[DFT-r2SCAN] Al13Ba7 (space group P-3m1) (remark: In frozen waves, with the same functional and other k-points, the mode nearest to the one at 6i cm⁻¹ lies at 21i, so that frequency is doubtful): relative change in cell parameter a (%) for a relative volume change of 1% = 0.32, Δc/c (%) per 1% ΔV/V = 0.36
[DFT-r2SCAN] ZrSi2-type hafnium digermanide, at T = 300 K: median heat-carrier speed in the least thermally conductive direction = 1.9 km/s, median relaxation time τ of the heat carriers in the most thermally resistive direction = 32 ps